Computed values

## AuIrS₂ in R-3m
mBJ results
direction-averaged hole mass m_h (harmonic mean): 0.676 m0

## InGa₂As₂Sb in P3m1
SCAN results
formation energy from the elements: -0.21 eV atom⁻¹

## AuInSn in P42/mmc
SCAN+rVV10 results
formation energy from the elements: -0.28 eV atom⁻¹

## SrRuCoAs₂ in I-4m2
HSE12+SOC results
theoretical electronic band gap: 0.00 eV

## moganite (silica)
DFT (PBEsol) results
ε(0): 4.6
measured: SiO2 (amorphous, fused silica): static permittivity = 3.75 (293 K)

## HgCd₃O₄ in Pmmm, +1.5% [010] uniaxial strain
r2SCAN meta-GGA results
strain energy per atom: 0.852 meV per atom
tension-positive uniaxial stress: 1.449 GPa

## Y2RhSi in Amm2
PBEsol+DMFT results
long-time d-shell moment in the paramagnet (maximum over sites): 0.036 μ_B
largest instantaneous d-shell magnetic moment: 1.181 μ_B
mass enhancement factor: 1.022

## Cd₃Zn₃S₂Te₄ in Cm, +0.5% (001) biaxial strain
PET-OMAD-S (machine-learned potential) results
strain energy per atom: 0.414 meV per atom
average in-plane normal stress (+ tensile, − compressive): 0.455 GPa

## ZrSSe in P21/m
MS-PBEl results
theoretical minimum direct energy gap: 1.040 eV

## Ga₅P₃As₂ in C2
r2SCAN+rVV10 results
theoretical minimum direct energy gap: 1.745 eV
measured: GaP0.6As0.4 (alloy, F-43m): smallest direct gap = 2.16 eV (polycrystal, 1e+17 carriers per cm³, 300 K, electroreflectance)

## InGa₃SbAs₃ in Amm2, at a pressure of 2 GPa
DFT (PBEsol) results
volume: 24.7 Å³ per atom

## NbWMoSi₆ in Fmm2
TM results
formation energy from the elements: -0.62 eV atom⁻¹

## Ta2Se5 in Cmmm
SCAN+rVV10 results
formation energy from the elements: -0.35 eV atom⁻¹

## Sc₄PdNi₂Cu in R-3m, applied [0001]–[1-100] shear of +1.5%
r2SCAN-L results
D(E) averaged from about 0.2 eV below to about 0.2 eV above E_F: 0.665 states/eV per atom

## HfTa3P2 in I4mm
TM results
D(E) averaged from about 0.2 eV below to about 0.2 eV above E_F: 0.527 states/eV per atom

## ZrPtSSe3 in P3m1, +2.25% biaxial strain in the (0001) plane
DFT-LDA results
remark: doubtful: the gap is so narrow that the bands may be crossed or inverted
theoretical electronic band gap: 0.08 eV

## K₂HfTeO₆ in Fm-3m, uniaxial strain ∥ [001]: +2.4%, transverse dimensions constant
r2SCAN+D3(BJ) results
remark: without LO-TO splitting
ω_max(Γ): 833 1/cm

## MoTeS₄ in P2/m
rVV10 results
remark: doubtful: the cell and its end members may not have kept one structure
mixing enthalpy with respect to R-3m TeS₂ and R-3m MoS₂: 84.02 meV per atom

## Zn₂GeTe₄ in I-42m, -0.75% [100] uniaxial strain
r2SCAN meta-GGA results
volume: 30.9 Å³ per atom

## VNi in P4/mmm
MS2 results
volume: 11.6 Å³ per atom

## In3Ga2B2Bi7 in R3m
DFT-LDA results
theoretical electronic band gap: 0.00 eV

## LaCo2In2B in P4/mmm
DFT-LDA results
D(E) averaged from about 0.2 eV below to about 0.2 eV above E_F: 0.686 states/eV per atom
spin polarisation in the vicinity of the Fermi level: 12.17 %
largest single-site spin moment (m_max): 0.653 μ_B

## gallium arsenate in I4₁/amd
r2SCAN meta-GGA results
remark: doubtful: two programs disagree under PBEsol
birefringence n_∥ − n_⊥ relative to the optic axis: 0.140

## bismuth bromide in C2/m
SOGGA11-X results
theoretical electronic band gap: 5.10 eV

## MnCo2Ge in Fm-3m, at 5 GPa
r2SCAN meta-GGA results
D(E) averaged from about 0.2 eV below to about 0.2 eV above E_F: 0.305 states/eV per atom
average v_F: 5.522 10⁵ m/s
spin polarisation in the vicinity of the Fermi level: 84.24 %
largest single-site spin moment (m_max): 3.208 μ_B
measured: MnCo2Ge (L21, Fm-3m) at ambient pressure: ordered moment = 3.6 μB (for Mn)

## D022 MoNi₃
r2SCAN meta-GGA results
mass per unit volume: 9.773 g cm⁻³
avg. NN distance r_NN: 2.506 Å
lattice parameter a: 3.543 Å
lattice constant c: 7.363 Å
average nearest-neighbor distance at the 12-coordinate Mo site: 2.538 Å

## 27R-silicon carbide, -1.5% [1-100] uniaxial strain
DFT (PBEsol) results
theoretical minimum direct energy gap: 3.048 eV
measured: unstrained SiC (3C, F-43m): smallest direct gap = 6.0 eV (298 K)

## PdPtSb in F-43m
DFT-LDA results
formation energy from the elements: -0.16 eV atom⁻¹

## CsSiS3 in P-1
HISS+SOC results
remark: doubtful: the cell's symmetry or starting geometry may have kept it from a lower structure
lowest q = 0 optical phonon frequency ν_opt (minus sign if imaginary): 52.58 1/cm

## K2FCl in R-3m
DFT (PBEsol) results
remark: doubtful
direction-averaged hole mass m_h (harmonic mean): 1.925 m0

## BaNiS3 in P63/mmc
DFT (PBEsol) results
volume: 20.5 Å³ per atom

## Rh₂In₃ in P-3m1, at a pressure of 8 GPa
DFT-LDA results
D(E) averaged from about 0.2 eV below to about 0.2 eV above E_F: 0.616 states/eV per atom